DFT results

ordered W$_{0.5}$Mo$_{0.5}$O$_2$ (No. 8), isolated sheet, 1 layer | PBE+D3(BJ) | cleavage energy 0.45 J/m²
titanium tin selenide (TiSnSe$_4$) (No. 10), isolated sheet, 1 layer | LDA | cleavage energy 0.27 J/m²
Janus SnSSe, isolated sheet, 4 layers | PET-OMat-S+D3(BJ) (machine-learned potential) | cleavage energy 0.36 J/m²
ordered In$_{0.25}$Ga$_{0.75}$Se (No. 11), isolated sheet, 3 layers | PBE+D3(BJ) | cleavage energy 0.31 J/m²
Sb$_2$Se$_3$ (No. 62), isolated sheet, 3 layers | PBE+D3(BJ) | cleavage energy 0.56 J/m²
TlGaSeTe (R3m), sheet, 2 layers | PBE+D3(BJ) | cleavage energy 0.43 J/m²
1T-HfS$_2$, isolated sheet, 2 layers | PBE+D3(BJ) | cleavage energy 0.41 J/m²
LiBiCl$_2$Br$_2$ (No. 65), isolated sheet, 1 layer | PBEsol+D3(BJ) | cleavage energy 0.37 J/m²